Simulation summary

reaction Ru(CH2CHCHCH2)(PhEt)* → Ru(CH2CHCHCH2)* + PhEt* on Ru(0001) precovered with 7.5 NH per nm², 1.59 nm² cell, PhEt: ethylbenzene / harmonic transition-state theory on RPBE//rev-vdW-DF2 (remark: the layer has a lower arrangement that the search missed; the saddle has no imaginary mode on a rigid slab; may be too fast, as any rise to the separated fragments isn't counted) / log₁₀ of the reaction probability per gas-surface collision at 300 °C, without blocking by the layer: -23.3
the reaction NH3* → NH2* + H* on Mo(321) precovered with 7.2 Cl per nm², 1.11 nm² cell / harmonic transition-state theory on optB88-vdW//rev-vdW-DF2 (remark: the same calculation in rev-vdW-DF2 missed its lab check on clean surfaces' barriers; any barrier to entering the layer is left out) / log₁₀ of the reaction probability per gas-surface collision at 300 °C, without blocking by the layer: -1.7
reaction SiHCl₃* → SiCl₃* + H* on Si-terminated MnP-type RhSi(011) (axes b < a < c) precovered with 10.1 F per nm², 1.58 nm² of surface per periodic cell / harmonic transition-state theory on RPBE//rev-vdW-DF2 (remark: the layer has a lower arrangement that the search missed; the surface itself rearranges; counts from the reactant's rearranged layer; the top may be too high, as its layer is in a higher form than the reactant's; may include a further rebuilding of the surface; any barrier to entering the layer is left out; may be too fast, as any rise to the separated fragments isn't counted) / log₁₀ of the reaction probability per gas-surface collision at 300 °C, without blocking by the layer: -20.4
dissociation of adsorbed Si₂H₆ into 2 SiH₃* on Si-terminated CoSi₂(111) precovered with 6.3 CH₂CHCH₂ nm⁻², 1.12 nm² of surface per periodic cell / harmonic transition-state theory on RPBE//rev-vdW-DF2 (remark: the surface itself rearranges; the search may have missed a lower arrangement of the layer; no saddle, and the path may rise further) / log₁₀ of the reaction probability per gas-surface collision at 300 °C, without blocking by the layer: -27.8
reaction Ir(EtCp)(cod)* → Ir(cyclo[C(CHCH3)CHCHCHCH])(cod)* + H* on Ir(211) precovered with 7.7 CO per nm², 1.82 nm² cell, cod: 1,5-cyclooctadiene / harmonic transition-state theory on r2SCAN+rVV10//rev-vdW-DF2 (remark: the same calculation in rev-vdW-DF2 missed its lab check on clean surfaces' barriers; any barrier to entering the layer is left out; may be too fast, as any rise to the separated fragments isn't counted) / log₁₀ of the reaction probability per gas-surface collision at 300 °C, without blocking by the layer: 0.0
the reaction Ni(CH2CHCH2)(Cp)* → Ni(CH2CHCH2)* + (Cp)* on Ni-terminated δ-Ni2Si(100) (axes b < a < c) precovered with 1.9 CH2CHCH2 per nm², 1.05 nm² cell / harmonic transition-state theory on rev-vdW-DF2 (remark: this method missed its lab check on clean surfaces' barriers; the layer rearranges into a higher form than its reference, and a lower one may exist; may be too fast, as any rise to the separated fragments isn't counted) / log₁₀ of the reaction probability per gas-surface collision at 300 °C, without blocking by the layer: 0.0
reaction Rh(acac)(cod)* → Rh(cod)* + acac* on Rh(211) precovered with 7.9 NH per nm², 1.78 nm² cell, acac: acetylacetonate, cod: 1,5-cyclooctadiene / harmonic transition-state theory on optB88-vdW//rev-vdW-DF2 (remark: the same calculation in rev-vdW-DF2 missed its lab check on clean surfaces' barriers; any barrier to entering the layer is left out; may be too fast, as any rise to the separated fragments isn't counted) / log₁₀ of the reaction probability per gas-surface collision at 300 °C, without blocking by the layer: -0.2
SiH₃N(CH₃)₂* dissociation to N(CH₃)₂* and SiH₃* on the Si-terminated NbSi₂(101̄2) surface at a precoverage of 9.1 Cl nm⁻², 1.53 nm² of surface per periodic cell / harmonic transition-state theory on optB88-vdW//rev-vdW-DF2 (remark: the same calculation in rev-vdW-DF2 missed its lab check on clean surfaces' barriers; the layer has a lower arrangement that the search missed; the surface itself rearranges; the layer rearranges into a higher form than its reference, and a lower one may exist; the search may have missed a lower arrangement of the layer; may include a further rebuilding of the surface; may be too fast, as any rise to the separated fragments isn't counted) / log₁₀ of the reaction probability per gas-surface collision at 300 °C, without blocking by the layer: -14.2
reaction Ti(N(CH3)2)3(Cp)* → Ti(N(CH3)2)3* + (Cp)* on Si-terminated C54-TiSi2(111) precovered with 13.2 H per nm², 1.82 nm² of surface per periodic cell / harmonic transition-state theory on r2SCAN+rVV10//rev-vdW-DF2 (remark: the same calculation in rev-vdW-DF2 missed its lab check on clean surfaces' barriers; the surface itself rearranges; counts from the reactant's rearranged layer; the top may be too high, as its layer is in a higher form than the reactant's; the search may have missed a lower arrangement of the layer; may include a further rebuilding of the surface; may be too fast, as any rise to the separated fragments isn't counted) / log₁₀ of the reaction probability per gas-surface collision at 300 °C, without blocking by the layer: -12.0
the reaction SiH3N(CH3)2* → SiH2N(CH3)2* + H* on Si-terminated tetragonal WSi2(112) precovered with 8.0 Cl per nm², 1.24 nm² cell / harmonic transition-state theory on optB88-vdW//rev-vdW-DF2 (remark: the same calculation in rev-vdW-DF2 missed its lab check on clean surfaces' barriers; the layer has a lower arrangement that the search missed; the surface itself rearranges; may include a further rebuilding of the surface; may be too fast, as any rise to the separated fragments isn't counted) / log₁₀ of the reaction probability per gas-surface collision at 300 °C, without blocking by the layer: -14.5
reaction Co(tmeda)Cl2* → CoCl2* + tmeda* on Co/Si-terminated CoSi(100) precovered with 6.4 Cl per nm², 1.56 nm² cell, tmeda: tetramethylethylenediamine / harmonic transition-state theory on RPBE//rev-vdW-DF2 (remark: the barrier may be far too high, as the path may not begin at the reactant's lowest pose; any barrier to entering the layer is left out; only an estimate, as no saddle converged; may be too fast, as any rise to the separated fragments isn't counted) / log₁₀ of the reaction probability per gas-surface collision at 300 °C, without blocking by the layer: -25.0
Pt(CH₃)₂(CO)₂* → Pt(CH₂)(CH₃)(CO)₂* + H* on Si-terminated PtSi(011) (b < a < c) with 17.7 Pt nm⁻² preadsorbed, 1.58 nm² of surface per periodic cell / harmonic transition-state theory on optB88-vdW//rev-vdW-DF2 (remark: the same calculation in rev-vdW-DF2 missed its lab check on clean surfaces' barriers; the surface itself rearranges; only an estimate, as no saddle converged; may be too fast, as any rise to the separated fragments isn't counted) / log10 of the reactive sticking coefficient at 300 °C: 0.0
reaction Cu(iPr-amd)* → Cu* + iPr-amd* on Al-terminated θ-CuAl2(001) precovered with 5.5 C2H5 per nm², 1.83 nm² cell, iPr-amd: N,N'-diisopropylacetamidinate / harmonic transition-state theory on rev-vdW-DF2 (remark: this method missed its lab check on clean surfaces' barriers; the surface itself rearranges; the layer rearranges into a higher form than its reference, and a lower one may exist; may be too fast, as any rise to the separated fragments isn't counted) / log₁₀ of the reaction probability per gas-surface collision at 300 °C, without blocking by the layer: -0.5
reaction Sc(MeCp)3* → Sc(MeCp)2* + (MeCp)* on Al/Sc-terminated Al3Sc(111) precovered with 2.0 (MeCp) per nm², 2.03 nm² of surface per periodic cell / harmonic transition-state theory on rev-vdW-DF2 (remark: this method missed its lab check on clean surfaces' barriers; the barrier may be too high, as the path starts above the reactants' lowest state; the surface itself rearranges; the layer rearranges into a higher form than its reference, and a lower one may exist; any barrier to entering the layer is left out; no saddle, and the path may rise further; may be too fast, as any rise to the separated fragments isn't counted) / log₁₀ of the reaction probability per gas-surface collision at 300 °C, without blocking by the layer: -3.6
reaction MoH2Cp2* → MoHCp2* + H* on Si-terminated tetragonal MoSi2(112) precovered with 7.3 H per nm², 1.65 nm² of surface per periodic cell / harmonic transition-state theory on r2SCAN+rVV10//rev-vdW-DF2 (remark: the same calculation in rev-vdW-DF2 missed its lab check on clean surfaces' barriers; the surface itself rearranges; any barrier to entering the layer is left out; may be too fast, as any rise to the separated fragments isn't counted) / log₁₀ of the reaction probability per gas-surface collision at 300 °C, without blocking by the layer: 0.0
reaction Co(acac)2* → Co(acac)* + acac* on Al/Co-terminated CoAl(110), acac: acetylacetonate / harmonic transition-state theory on RPBE//rev-vdW-DF2 / log10 of the reactive sticking coefficient at 300 °C: -16.5